DFT results

crystal, space group, system, lab value, method, remark, result
ZrWCoSi2, I-4m2, -3% biaxial strain in the (110) plane, -, r2SCAN meta-GGA, without LO-TO splitting, maximum zone-center phonon frequency (no LO-TO splitting) 556 cm-1
InGa5AlP7, R3m, -, -, DFT (PBEsol), doubtful, "mean clamped-ion dielectric constant 10.40; lattice thermal conductivity at 300 K, averaged over x, y and z 34.85 W/mK; in-plane (⊥ c) lattice thermal conductivity at 300 K 41.45 W/mK; c-axis κ_lat at 300 K 21.66 W/mK; isotropic average of the lattice thermal conductivity tensor at 300 K in the absence of isotopic disorder 36.45 W/mK; mean long-wavelength refractive index 3.225"
BaO, P6₃/mmc, at 2 gigapascals, -, DFT (PBEsol), -, mean atomic volume 24 Å3/atom
AlGa₃NAs₃, Pm, ε_biax = +1% in the (001) plane, -, DFT-LDA, -, lowest zone-center optical phonon frequency (negative if imaginary) 46.46 cm-1
fluorite CdF₂, -, -, band gap 8.0 eV (cubic fluorite), GW (G₀W₀@HSE06), -, computed energy band gap 6.5 eV
Au₄V, I4/m, -, saturation moment per atom 0.184 μB (Ni4Mo type), PBEsol+SOC, not the ground state, magnetic moment per atom 0.4 μ_B/atom
Ga₂Ni₂Ge, C2/m, -, -, r2SCAN meta-GGA, -, density of states within about 0.4 eV of the Fermi energy 0.289 states/eV per atom
N, C2/c, at 6 GPa, -, PBEsol+D3(BJ), -, lowest zone-center optical phonon frequency (negative if imaginary) 118.6 cm-1
ordered In₀.₇₅Ga₀.₂₅P₀.₅Sb₀.₅, C2/m, -, -, r2SCAN-L, -, density of states within about 0.2 eV of the Fermi energy 0.434 states/eV per atom
PbCd₃Se₄, R3m, in the Cd₃HgSe₄ lattice, -, DFT-LDA, -, computed energy band gap 0.6 eV
BaPdAlGa, R3m, -, -, r2SCAN meta-GGA, -, computed energy band gap 0.0 eV
TaKSe₂, P-6m2, -, -, r2SCAN meta-GGA, -, hole effective mass (harmonic mean over directions) 0.641 m_0